When O interstitial near the amorphous HfO₂/amorphous InGa₃Zn₂O₈ interface (distance to interface 2 = 4.1 Å, in a-HfO₂, local coordination 2 Hf + 1 O at q = 0, 5 Hf at q = -2) is calculated with HSE06 (remark: one site in one model; a metastable level; not converged with the cell's size; its depth differs with its charge; this method missed its lab check; includes rebonding), the vertical trap level ET − EV(a-InGa₃Zn₂O₈) for charge -1 → -2 is 3.41 eV, the E(q = -2, geometry of q = -1) − E(q = -2, relaxed geometry) is 1.98 eV, the vertical trap level ET − EV(a-InGa₃Zn₂O₈) for charge -2 → -1 is 0.22 eV, the E(q = -1, geometry of q = -2) − E(q = -1, relaxed geometry) is 1.21 eV and the 1D configuration coordinate offset ΔQ, charge states -1/-2 is 16.9 amu^½ Å.